Computed values

RPBE run on rhenium migration along a Σ5 [001](310) symmetric tilt grain boundary of bcc-Mo (remark: the same calculation in r2SCAN missed its lab check) finished: activation energy including any defect formation (along [001]) = 2.48 eV, activation energy including any defect formation (along [1-30]) = 2.58 eV, activation energy in the easiest direction minus the bulk's = -1.57 eV, activation energy in the easiest direction minus the bulk's, plus the segregation energy = -1.73 eV